Simulation summary

At the HSE06 with spin-orbit coupling where it matters level, Zn2GeO4 in P4122 (carriers: electrons) shows a conduction-band effective mass of 0.28 m₀.